DFT results

With DFT-r2SCAN, we obtain for ordered Ga0.75Al0.25N (space group R3m) a length of lattice vector a of 3.158 Å and a lattice constant c of 30.95 Å.

Calculations on the Mg2Pd3Zn4(010) surface (space group C2/m) (thickness t = 5.9 Å) with DFT-PBEsol yield an E_vac − E_F of 4.3 eV.

Calculations on the Mg2HfGa5(100) surface (space group I4/mmm) (thickness t = 4.0 Å) with HISS yield a density of states within about 0.2 eV of the Fermi energy of 0.519 states/eV per atom.

Calculations on a Cl dopant on a S site (Cl(S)) in ordered CuIn0.5Al0.5S0.5Se1.5 (space group P1) (1 in every 4 substituted) with DFT (LDA) yield a theoretical highest occupied to lowest unoccupied eigenvalue gap of 0.000 eV.